Simulation summary

- NaSr3SiS3 in I-43m, no. 217: r2SCAN meta-GGA modulus of rigidity 25 GPa, Young's modulus of elasticity 62 GPa
- RaNbO3(11-24) surface in P63/mmc, no. 194: r2SCAN+rVV10 (remark: may be polar) surface energy σ 1.39 J m-2
- caesium-I: r2SCAN+rVV10 formation energy from the elements 0.00 eV per atom
- Pb2Hf2Ge11O30(10-15) surface in P-31m, no. 162: r2SCAN+rVV10 E_vac − E_CBM (semilocal DFT) 6.70 eV, ionization potential (semilocal DFT) 8.20 eV
- InTe3 in Cmcm, no. 63: r2SCAN+rVV10 calculated density 6.73 g cm⁻³, ΔE vs. competing phases 79 meV/atom, cohesive energy 2.73 eV per atom, Fermi-level density of states 0.35 per eV per atom
- Mg3AsN in Ibca, no. 73: r2SCAN meta-GGA total magnetic moment per atom 0.00 μB/atom
- Cu2PtGa(111) surface in P4/mmm, no. 123: r2SCAN+rVV10 surface energy σ 1.53 J m-2
- BaIn4O7 in C2/c, no. 15: r2SCAN meta-GGA calculated density 5.21 g cm⁻³, ΔE vs. competing phases 166 meV/atom, cohesive energy 4.50 eV per atom
- KSrHfTaN4 in P4/nmm, no. 129: r2SCAN meta-GGA modulus of rigidity 46 GPa, Young's modulus of elasticity 119 GPa
- Li7ScHf2N6 in P-31m: r2SCAN meta-GGA V/N 9.3 Å3/atom
- monoclinic dibarium titanate: the study of doping limits (r2SCAN, against HSE06's band edges) n-type Fermi-level pinning position below the conduction band edge 0.33 eV, p-type pinning level E_pin − E_VBM 1.13 eV
- ScWC2(10-10) surface in P63/mmc, no. 194: r2SCAN meta-GGA vacuum work function 3.69 eV